Q: What does r²SCAN+rVV10 give for the band of the Si-O stretch of O bonded to Ru and Si (mixed with the bend of CH bonded to two C and Ru; C-C stretch of CH bonded to two C and Ru; 2 modes per cell) at the reacting site before the step O-Ru(C5H5)* + H2O → O-Ru(OH)* + CpH (earlier: RuCp2 binds at O-H and loses Cp as CpH) on Q³ α-cristobalite SiO2(101) surface (4.9 SiOH nm⁻²) (1.6 nm² cell) (remark: such values missed their lab check in r2SCAN+rVV10)?
A: The harmonic wavenumber (intensity-weighted mean) is 1012 cm-1 and the harmonic wavenumber with D in place of H is 910 cm-1.